At the r2SCANh level, a tantalum dopant on a mercury site in stannite Cu$_{2}$HgSiTe$_{4}$ (on 1 of 5 sublattice sites) (remark: doubtful: a missing or small moment may come from starting with too little spin, or none) shows a total spin moment per cell of 1 μB and a maximum local spin moment of 1.015 μB.
At the r2SCAN+rVV10 level, C substituting for O (site 2 of 8) in BiTaO4 (P-1) (6.25% C) shows a total spin moment per cell of 2 μB and a maximum local spin moment of 1.147 μB.
At the DFT (r2SCAN) level, a mercury dopant on an aluminum site in iron monoaluminide (FeAl) (Pm$\bar{3}$m, No. 221) (25% Hg-doped) shows a total spin moment per cell of 9.372 μB and a maximum local spin moment of 2.547 μB.
According to DFT (r2SCAN), a rhenium dopant on a niobium site in lithium niobite (LiNbO$_{2}$) (P6$_{3}$/mmc, No. 194) (on 1 of 8 sublattice sites) has a total spin moment per cell of 2 μB and a maximum local spin moment of 0.648 μB.